Calculated properties

[r²SCAN+U ΔSCF, scaled to measurement] Ba2CaH6 in Cmce: predicted lowest Ce³⁺ 4f → 5d excitation energy = 2.04 eV
[DFT (r2SCAN)] AlBa₂SbS₂(001) surface in Pnma: surface energy σ = 0.4 J m⁻²
[DFT (r2SCAN)] Al₅Cu₂Mn₉(112̄3) surface in R3̄m: surface energy σ = 1.8 J m⁻²
[DFT (r2SCAN)] cubic Laves phase Ir₂Ca: volume per atom = 18 Å3/atom
[DFT (r2SCAN)] Hg₆PtLa in Cmmm: ρ = 12.82 g/cm3, energy above the lowest-energy combination of other phases = 103 meV per atom, E_coh = 1.82 eV atom⁻¹, electronic density of states at the Fermi level N(EF) = 0.45 per eV per atom
[hybrid DFT (HSE06)] V₃Ca₅LiO₉ in C2/m (remark: the magnetic order is undecided): net magnetic moment μ = 0.0 μB per atom
[DFT (r2SCAN)] Pd₆CsS₂ in P3̄: volume per atom = 22 Å3/atom
[DFT (r2SCAN)] CdZr₂O(101̄1) surface in P6₃/mmc: WF = 3.7 eV
[DFT (r2SCAN)] Al₄AuNa₃Si₈O₂₄ in P2: bulk modulus K = 144 GPa
[DFT (r2SCAN)] AlIrY(210) surface in Pnma: surface energy σ = 1.4 J m⁻²
[DFT (r2SCAN)] vanadium hemicarbide (V₂C) in P3̄m1, (011̄2)-oriented surface: surface energy σ = 2.9 J m⁻²
[r²SCAN+rVV10] CdMgSr₃As₂Se₂ in R3m: ρ = 4.75 g/cm3, energy above the lowest-energy combination of other phases = -2 meV per atom, E_coh = 3.88 eV atom⁻¹
[hybrid DFT (HSE06)] ordered Mg₀.₅Zn₀.₅O in Pna2₁: calculated energy band gap = 3.9 eV; vs experiment: Mg0.5Zn0.5O (alloy): band gap 4.5 eV (film, metastable solid solution)
[r²SCAN+U] VMnO₃-I: bulk modulus K = 166 GPa
[r²SCAN+rVV10] SnMgCa₃Te₅ in Imm2: net magnetic moment μ = 0.0 μB per atom
[DFT (r2SCAN)] Gd₂CaO₄ in Fd3̄m: ρ = 6.03 g/cm3, energy above the lowest-energy combination of other phases = 78 meV per atom, E_coh = 6.57 eV atom⁻¹